Calculations on an As substitutional on O in ferroelectric orthorhombic HfO₂ (on the 4a site with 3 Hf + 1 O neighbours at a mean 2.21 Å) with r²SCAN yield a number of unpaired electrons (q = +7) of 0.0.

With r²SCAN+rVV10, we obtain for a Ba substitutional on Ga in GaSb a number of unpaired electrons (q = +1) of 0.0, a number of unpaired electrons (q = 0) of 1, a number of unpaired electrons (q = -1) of 0.0 and a Ba local moment for q = 0 (PAW sphere) of 0.02 μB.

Calculations on Mn at an interstitial site in rhombohedral AlF₃ with r²SCAN (remark: a lower state may be missing) yield a number of unpaired electrons (q = +2) of 5, a number of unpaired electrons (q = +1) of 4, a Mn local moment for q = +2 (PAW sphere) of 4.64 μB and a Mn local moment for q = +1 (PAW sphere) of 3.82 μB.

With r²SCAN, we obtain for a Li substitutional on Bi in Aurivillius-phase Ta₂Bi₂SrO₉ (space group #36) (remark: the spin is unsure) a number of unpaired electrons (q = +3) of 1, a number of unpaired electrons (q = +2) of 2, a number of unpaired electrons (q = -2) of 0.0, a Li local moment for q = +3 (PAW sphere) of 0.00 μB and a Li local moment for q = +2 (PAW sphere) of 0.01 μB.

Calculations on Se on O's site in rhombohedral YOF (space group R-3m) with r²SCAN yield a number of unpaired electrons (q = +6) of 0.0, a number of unpaired electrons (q = +4) of 0.0, a number of unpaired electrons (q = +2) of 0.0, a number of unpaired electrons (q = 0) of 0.0, a number of unpaired electrons (q = -1) of 1 and a number of unpaired electrons (q = -2) of 0.0.

Calculations on a Pd substitutional on Al in ordered In₀.₅Al₀.₅P (space group #115) with r²SCAN (remark: the spin is unsure) yield a number of unpaired electrons (q = -2) of 1 and a Pd local moment for q = -2 (PAW sphere) of 0.37 μB.

Calculations on Pd at an interstitial site in ordered Ga₀.₁₂₅Al₀.₈₇₅N (space group #8) (an ordered alloy) with r²SCAN (remark: the spin is unsure; a lower state may be missing) yield a number of unpaired electrons (q = -2) of 0.0, a Pd local moment for q = +3 (PAW sphere) of 0.36 μB, a Pd local moment for q = +2 (PAW sphere) of 0.90 μB, a Pd local moment for q = +1 (PAW sphere) of 0.49 μB and a Pd local moment for q = -1 (PAW sphere) of 0.01 μB.

Calculations on C at an interstitial site in rhombohedral perovskite AlLaO₃ with r²SCAN (remark: the spin is unsure; a lower state may be missing) yield a number of unpaired electrons (q = +4) of 0.0, a number of unpaired electrons (q = +3) of 1, a number of unpaired electrons (q = +2) of 0.0, a number of unpaired electrons (q = +1) of 1, a number of unpaired electrons (q = 0) of 2 and a number of unpaired electrons (q = -1) of 1.

With r²SCAN, we obtain for interstitial C in InAl3As4 (space group P-43m) (an ordered alloy) (remark: the spin is unsure; a lower state may be missing) a number of unpaired electrons (q = +1) of 1, a number of unpaired electrons (q = 0) of 0.0, a number of unpaired electrons (q = -1) of 1, a number of unpaired electrons (q = -2) of 0.0, a C local moment for q = +1 (PAW sphere) of 0.37 μB and a C local moment for q = -1 (PAW sphere) of 0.36 μB.

Calculations on a Bi substitutional on Zn in ZnSe with r²SCAN yield a number of unpaired electrons (q = +1) of 0.0 and a number of unpaired electrons (q = 0) of 1.

Calculations on a Nb substitutional on Ga in ordered Ga₀.₈₇₅Al₀.₁₂₅As (space group #216) (an ordered alloy, on the 4a site with 4 As neighbours at a mean 2.46 Å) with r²SCAN (remark: the spin is unsure) yield a number of unpaired electrons (q = +2) of 0.0, a number of unpaired electrons (q = +1) of 1, a number of unpaired electrons (q = 0) of 2, a Nb local moment for q = +1 (PAW sphere) of 0.73 μB and a Nb local moment for q = 0 (PAW sphere) of 1.31 μB.

With r²SCAN, we obtain for Sc on Pb's site in tetragonal PbTiO3 (space group P4mm) a number of unpaired electrons (q = +1) of 0.0 and a number of unpaired electrons (q = 0) of 1.